Computed values

Calculations on a complex of a silicon substitutional on hafnium and a silicon substitutional on hafnium in ordered Hf₀.₅Zr₀.₅O₂ (Pc) (polar orthorhombic phase, Hf and Zr in alternate (001) planes, charge +1, spin 1/2, about C1 symmetry, nucleus: Zr with 7 O at 2.04 to 2.33 Å, 2.33 Å from the atom with the most spin) with PBEsol on HSE06 geometries (remark: a lower, rearranged state exists) yield a C_Q(⁹¹Zr) of -33.8 MHz and a net spin within the atom's Voronoi cell of -0.005 electrons. With DD-PBE0 on HSE06 geometries, we obtain for Sc on Zr's site next to interstitial H in monoclinic ZrO2 (P21/c) (charge -1, spin 1/2, about C1 symmetry, nucleus: Zr with 7 O at 2.13 to 2.26 Å, with the most spin) (remark: not checked against measurements; this charge is never the stable one) a C_Q(⁹¹Zr) of -28.4 MHz.